Sn<sub>3</sub>NiRu<sub>2</sub> in Cmmm, No. 65
functional: PBEsol+DMFT
maximum dynamically screened moment of a d shell in the paramagnetic state: 0.135 μB
maximum instantaneous local moment of a d shell: 1.443 μB
quasiparticle mass enhancement 1/Z: 1.209